{"compound": "TiYSc2O6", "space_group": "R32", "system": "at 10 GPa", "method": "mBJ", "total magnetic moment per atom [μB/atom]": 0.10}
{"compound": "vanadium(III) oxychloride (VOCl)", "system": "sheet, both in-plane lattice constants changed by +1.2%", "method": "LDA", "total magnetic moment per atom [μB/atom]": 0.66}
{"compound": "rhombohedral MnO3Sb", "space_group": "#160", "method": "RPBE", "total magnetic moment per atom [μB/atom]": 0.80}
{"compound": "orthorhombic Fe2MnNi3", "space_group": "#47", "system": "(100) in-plane biaxial strain of -3.6%, no out-of-plane cell relaxation", "method": "PBEsol", "total magnetic moment per atom [μB/atom]": 1.22}